Calculated properties

With our DFT code (LDA), we obtain for the Ca–GaP(110) junction with 2 ML of BeTe inserted at the interface an electron barrier of 1.09 eV, a log10 of the density of mid-gap states of 13.60 per eV and cm², a work of separation of 1.47 J/m² and a pinning slope S of 0.31.
Calculations on B-type NiSi2/Si (1/3 Al in plane 1, doping 3 × 10²⁰ cm⁻³) with VASP (PBE) yield an electron barrier of 0.479 eV, a Fermi level's depth in the slab's own bands of 0.00 eV and a log10 of the p-type contact resistivity of -9.07 Ω cm².
With HSE06 conduction edge with PBEsol band alignment, we obtain for the SrIrO3/BaZrO3 interface (AO-terminated BaZrO3, +0% strain) an electron barrier of 2.31 eV.
Calculations on Au on 1-plane Si on GaP(110) with our DFT code (PBE) yield an electron barrier of 1.53 eV, a work of separation of 2.05 J/m² and a pinning slope S of 0.047.
With our DFT code (r²SCAN), we obtain for Zr3Si5 on silicon doped at 3 × 10²⁰ cm⁻³ with gallium occupying 1/3 of the sites in plane 2 an electron barrier of 0.220 eV, a Fermi level's depth in the slab's own bands of 0.00 eV and a log10 of the p-type contact resistivity of -8.46 Ω cm².
With our DFT code (PBE), we obtain for the Ca–GaP(110) junction with 3 ML of ZnS inserted at the interface an electron barrier of 1.42 eV, a log10 of the density of mid-gap states of 12.65 per eV and cm² and a work of separation of 1.03 J/m².
With our DFT code (LDA), we obtain for the Rh–GaP(110) junction with 3 ML of MgS inserted at the interface an electron barrier of 2.08 eV, a log10 of the density of mid-gap states of 12.10 per eV and cm², a work of separation of 1.59 J/m² and a pinning slope S of 0.34.
Calculations on B-type CoSi2/Si (1/3 Bi in plane 2, doping 3 × 10²⁰ cm⁻³) with our DFT code (PBE) yield an electron barrier of 0.0669 eV, a work of separation of 2.44 J/m², a Fermi level's depth in the slab's own bands of 0.00 eV and a log10 of the p-type contact resistivity of -8.51 Ω cm².